Simulation summary

r²SCAN gives substitutional Sb on the Sn site (Sb(Sn)) in Sr-Mg-Sn compound SrMg6Sn2 (P4/mmm) (site fraction 1/8) a substitution energy of -0.42 eV. HSE gives PdAg2 (Pnma) (remark: doubtful: it includes the strain energy of another functional's geometry) an energy of formation of -0.06 eV/atom. rVV10 predicts that Sb substituting for V (site 1 of 2) in W2V2S7Se (P1) (1 in 4) has a density of states within about 0.4 eV of the Fermi level of 0.282 states/eV per atom, a spin polarisation near the Fermi level of -2.55 %, a net spin moment of the cell of 2.677 μB and a largest spin moment on one atom of 0.854 μB. SG4 gives a (1 0 0) slab of calcium zirconium vanadium oxide (CaZrV2O8) (I-4m2) (d_slab = 7.0 Å) (remark: doubtful: it includes the strain energy of another functional's geometry) a surface energy of 0.39 J/m2. LDA predicts that a (11-20) slab of titanium manganese antimonide (TiMnSb) (P63/mmc) (d_slab = 6.7 Å) (remark: doubtful) has a density of states within about 0.2 eV of the Fermi level of 0.960 states/eV per atom, a spin polarisation near the Fermi level of -28.59 % and a largest spin moment on one atom of 3.770 μB. r²SCAN gives a neutral Zr vacancy defect (v(Zr)) (13-fold site) in Zr-Pd-Ag compound Zr4PdAg (P4/mmm) (24-atom host supercell) a mean outward shift of the defect site's first shell of neighbours of -0.043 Å and a largest shift of a host atom of 0.092 Å. LDA gives NaIn2I3 (Immm) an energy of formation of -1.05 eV/atom. r²SCAN predicts that a (11-20) slab of hcp elemental tin (P63/mmc) (d_slab = 10.1 Å) has a work function of 4.04 eV. Experimentally, Sn (I41/amd) has a work function of 4.5 eV. MACE-MPA-0 (machine-learned potential) gives cobalt gallium germanide (Co2Ga2Ge) (P-3m1) a bulk modulus of 137 GPa. mBEEF gives a neutral Ga vacancy defect (v(Ga)) (site 3 of 4) in ordered In0.2Ga0.8As0.8Sb0.2 (Cm) (30-atom cell, μi = μi(pure element)) (remark: doubtful: it includes the strain energy of another functional's geometry) a defect formation energy of 3.60 eV. HSE gives a (11-20) slab of ordered Mg0.2Cd0.8S (R3m) (d_slab = 8.2 Å) an electron affinity of 3.78 eV. r2SCAN+rVV10 gives Cu substituting for V in Ta2VO6 (P42/mnm) (1 in 4) (remark: not the ground state) a net spin moment of the cell of 8 μB and a largest spin moment on one atom of 2.055 μB.